First-principles data

Crystal & Space group & System & Functional & Remark & Total spin magnetic moment of the cell [μ_B] & Highest spin moment of any atom [μ_B] \\
\hline
ordered LiIn$_{0.5}$Al$_{0.5}$Se$_{2}$ & I$\bar{4}$2m & Pb-on-In substitution (PbIn), on 1 of 4 sublattice sites & DFT (r2SCAN) & doubtful & 0.111 & 0.015 \\